Formula; System; Functional; Remark; Result
Si(111), with one Br on each top Si atom; "etch step (*Si)2SiBr2 + HBr(g) → (*Si)SiBr3 + *SiH (HBr breaking the Si-Si back bond; once the site has reacted with 1 HBr), 1.15 nm² cell"; r2SCAN+rVV10; "this method missed its lab check on barriers; a barrierless path may exist; a higher saddle may lie on the way; includes the strain of a crowded layer; other bonds change too; the saddle covers only a later part of the step; the saddle covers only part of the step"; reverse barrier 1.93 eV
monoclinic HfO2; point defect Ti_{Hf}, charge +1, spin 1/2, about C1 symmetry, nucleus: Ti with 7 O at 1.88 to 2.24 Å, part of the defect, 2.07 Å from the atom with the most spin; PBEsol on HSE06 geometries; "transition-metal guests' couplings missed their lab check; the orbital term is left out, and may be large"; axial ⁴⁷Ti hyperfine coupling b (A∥ = a + 2b) -0.15 MHz